Calculated properties

β-beryllia | MN15 | calculated smallest direct gap 10.75 eV [expt.: BeO (P63mc): band gap = 10.6 eV]
Os2LaB2 in #70 | r2SCAN meta-GGA | density 11.68 g/cm³ | mean distance to the nearest neighbour 2.272 Å | lattice constant a 6.579 Å | lattice constant b 9.182 Å | lattice constant c 10.19 Å | mean distance from the Os site to its 4 nearest neighbours 2.137 Å
SrInGeH in P3m1 | MACE-MPA-0 (machine-learned potential) | lowest optical phonon at the zone centre (negative if imaginary) 98.36 cm⁻¹
MoFr2OBr5 in #107 | TPSS | largest spin moment on one atom 0.833 μB